Computed values

CHGNet 0.3.0 (machine-learned potential) run on Si5C3Ge2 (R3m, No. 160), at 2.5 GPa (remark: doubtful: it relaxed to a cell whose proportions differ from the given one's by over 8%) finished: V/N = 13.3 Å3/atom
r2SCAN run on monoclinic wolframite NbScO4 finished: V/N = 11.6 Å3/atom